First-principles data

We ran PET-OMAD-S (machine-learned potential) on Sr2SbTaO6 [C2/m] (at 6 GPa) and found that its enthalpy with the R-3 phase taken as zero is -2.690 meV per atom.